Simulation summary

Within HISS+SOC, a (110)-oriented GaSnBi surface [I4mm] (12.2 Å film) (remark: doubtful) is found to have an electronic DOS in a window of about ±0.2 eV centered on the Fermi energy of 0.388 states/eV per atom.

Within HSE06, a (010)-oriented V3W3Cr2 surface [Immm] (10.7 Å film) is found to have an electronic DOS in a window of about ±0.2 eV centered on the Fermi energy of 0.555 states/eV per atom.

a (101)-oriented La4PdNi surface [P4/mcc] (7.1 Å film) was studied in PBEsol, where its electronic DOS in a window of about ±0.2 eV centered on the Fermi energy equals 1.138 states/eV per atom.

Within PBEsol, the (001) surface of Ti6CO2 [Pnnm] (4.4 Å film) is found to have an electronic DOS in a window of about ±0.2 eV centered on the Fermi energy of 0.820 states/eV per atom.

a (10-10)-oriented Zr3RhGa5 surface [P-62m] (11.4 Å film) was studied in HSE06, where its electronic DOS in a window of about ±0.2 eV centered on the Fermi energy equals 0.208 states/eV per atom.

a (110)-oriented YScAuAg surface [P4mm] (7.3 Å film) was studied in r²SCAN+SOC, where its electronic DOS in a window of about ±0.2 eV centered on the Fermi energy equals 0.859 states/eV per atom.

a (0001)-oriented Ta3W surface [R-3m] (5.6 Å film) was studied in TM, where its electronic DOS in a window of about ±0.2 eV centered on the Fermi energy equals 1.039 states/eV per atom.

MgNi2Al [Fm-3m] was studied in PBEsol, where its electronic DOS in a window of about ±0.2 eV centered on the Fermi energy equals 0.559 states/eV per atom and its average Fermi velocity equals 5.830 10⁵ m/s.

Within r2SCAN, the (10-10) surface of Ca6NiAs2 [P-62m] (13.6 Å film) is found to have an electronic DOS in a window of about ±0.2 eV centered on the Fermi energy of 0.447 states/eV per atom.

Within SCAN+rVV10, a (11-20)-oriented Cu3Al4 surface [R3m] (6.8 Å film) (remark: doubtful) is found to have an electronic DOS in a window of about ±0.2 eV centered on the Fermi energy of 0.432 states/eV per atom.

Within PBEsol, a (11-20)-oriented film of TiRhGe (about 9 Å thick (on the ordered crystal's own axes)) is found to have an electronic DOS in a window of about ±0.2 eV centered on the Fermi energy of 0.828 states/eV per atom.

Within r2SCAN, the (001) surface of Ca2Ni [Cmcm] (6.0 Å film) is found to have an electronic DOS in a window of about ±0.2 eV centered on the Fermi energy of 0.601 states/eV per atom.

a (11-20)-oriented MgIr2Zn6 surface [R-3m] (10.9 Å film) was studied in r2SCAN, where its electronic DOS in a window of about ±0.2 eV centered on the Fermi energy equals 0.347 states/eV per atom.

A (010)-oriented film of HfCo6Zn5 (about 12 Å thick ({110} on the underlying cubic axes), with Li for the outermost Zn) was studied in PBEsol, where its electronic DOS in a window of about ±0.2 eV centered on the Fermi energy equals 0.951 states/eV per atom, its spin polarisation near the Fermi level equals -26.61 % and its maximum atom-resolved spin moment equals 1.271 Bohr magnetons.

a (11-20)-oriented TaMoN surface [R3m] (5.9 Å film) was studied in r²SCAN+SOC, where its electronic DOS in a window of about ±0.2 eV centered on the Fermi energy equals 0.575 states/eV per atom.

a (110)-oriented Ni2GaSi surface [P4/mmm] (3.9 Å film) was studied in MS-PBEl, where its electronic DOS in a window of about ±0.2 eV centered on the Fermi energy equals 0.401 states/eV per atom.